Simulation summary

| compound | space group | system | method | result |
|---|---|---|---|---|
| HfTi₂Mo₂N₅ | R-3m | - | DFT (LDA) | calculated bandgap 0.00 eV |
| FePt₄Ni₄ | I4/mmm | uniaxial strain ε = -0.8% along [100] | DFT-PBEsol | volume per atom 12.6 A^3/atom |